DFT results

Calculations on Ti₂CdC (space group P6₃/mmc) with r2SCAN yield an interband part of Im ε(ω) at a photon energy of 3 eV of 13 and an interband part of Im ε(ω) at a photon energy of 5 eV of 9.4.

With r2SCAN, we obtain for HfNi₂Si₂ (space group I4/mmm) an interband part of Im ε(ω) at a photon energy of 3 eV of 14 and an interband part of Im ε(ω) at a photon energy of 5 eV of 8.8.